Crystal, Symmetry, Case, Theory, Remark, Result, experimental value
SnGeSi4O12, C2, -, MACE-MPA-0 (machine-learned potential), -, ΔHf -2.52 eV per atom, -
FeCo3(110) surface, P4/mmm, 3.5 Å thick, MEAM (force field), -, γ_surf 2.11 J/m2, -
Bi3SbTe6, Cm, "atomically thin sheet, 1L", HSE06@PBE, -, theoretical Eg^dir 1.589 eV, -
Hf3Zr2N5, C2/m, -, GGA-PBE, -, mean density of states in a window of roughly ±0.4 eV centred on EF 0.302 states/eV per atom, -
NbSi3C4, P3m1, -, LAK, -, ΔHf -0.09 eV per atom, -
ZnSiSb2(11-20) surface, R3m, 8.6 Å thick, r2SCAN+SOC, doubtful: it includes the strain energy of another functional's geometry, γ_surf 0.49 J/m2, -
ScRu, -, "(110) film, about 9 Å thick, with Zr for the outermost Sc", GGA-PBE, "doubtful: the average over energy may be far from the value at the Fermi level itself, and can even change the other way", mean density of states in a window of roughly ±0.2 eV centred on EF 0.991 states/eV per atom, -
B1 MgSe(110) surface, -, 11.7 Å thick, HSE06, -, theoretical Eg^dir 2.047 eV, "bulk MgSe (zinc blende, F-43m): band gap = 4.05 eV (300 K)"
TiIn, P-6m2, "(11-20) surface, 7.7 Å film", GGA-PBEsol, -, mean density of states in a window of roughly ±0.2 eV centred on EF 1.214 states/eV per atom; spin polarisation in the vicinity of the Fermi level 13.06 %; maximum site-projected spin moment 0.707 μB, -
In4SnS8, R3m, "P atom occupying a S lattice site (next to 2 In and 1 Sn), 1 in every 16 substituted", GGA-PBEsol, -, net magnetic moment of the simulation cell (spin only) 1.074 μB; maximum site-projected spin moment 0.241 μB, -
tetragonal PbTiO3, P4mm, -, PBE0, -, theoretical largest Eg near the Fermi energy 3.638 eV; theoretical electronic gap between occupied and empty levels 3.638 eV, -
BaSnF4, P4/nmm, "sheet, 2 layers", RPBE+D3, -, conduction band minimum below the vacuum level 2.00 eV, -
Sn2Ge2S3Te, Pm, -, GW (G0W0 from PBE), -, theoretical band gap 0.67 eV, -
matlockite-type BaFI(100) surface, P4/nmm, 6.9 Å thick, GLLB-SC, -, theoretical band gap 6.73 eV, -
Bi2Te2Se, -, sheet, GGA-PBEsol, doubtful, E_vac − E_VBM 5.87 eV, -
Pb4TeS3, Pm-3m, -, PET-OMAD-S (machine-learned potential), -, volume 28.0 Å^3/atom, -
RuIr, P4/mmm, "(110) surface, 11.4 Å film", MACE-MPA-0 (machine-learned potential), -, γ_surf 2.86 J/m2, -
orthorhombic CrB, -, "neutral missing Cr atom, periodic cell with 24 atoms", r²SCAN, -, mean density of states in a window of roughly ±0.4 eV centred on EF 0.579 states/eV per atom, -
Sn3PbO4, -, "neutral missing Sn atom (site 2 of 2) in a sheet, periodic cell with 32 atoms", r2SCAN+rVV10, doubtful, E_vac − E_VBM 5.57 eV, -
GeSb2Te4, R3m, -, HSE06, -, theoretical band gap 0.33 eV, -
Co2GaSn(110) surface, P4/mmm, 8.6 Å thick, SevenNet-0 (machine-learned potential), -, γ_surf 0.91 J/m2, -
Hf4N3, R3m, -, GGA-PBE, -, volume 13.4 Å^3/atom, -
W3GeSi5(010) surface, Fmm2, 20.7 Å thick, LDA, -, mean density of states in a window of roughly ±0.2 eV centred on EF 0.397 states/eV per atom, -
B2 CaCd, Pm-3m, "(110) surface, 16.0 Å film", RPBE, -, work function Φ 2.13 eV, -